Calculations on an In atom (neighbours O at 2.08, 2.15, 2.17, 2.22, 2.31 and 2.32 Å; nearest metal Zn at 3.23 Å; 2.85 Å from the defect) at interstitial H (charge +1; as a hydroxyl; nearest metals Zn at 2.6 Å, In at 2.7 Å, In at 2.8 Å, Ga at 3.2 Å and Ga at 3.2 Å) in reduced-density amorphous InGaZnO4 (ρ = 5.53 g cm⁻³) with LAK ΔSCF on r2SCAN geometries (remark: not checked against measurements; a learned potential made the glass; includes a lasting rearrangement of the glass; without the cell's charged background, about 0.2 eV higher per unit of positive charge) yield an In 3d core-level binding energy shift relative to the In average in the defect-free film of 0.09 eV.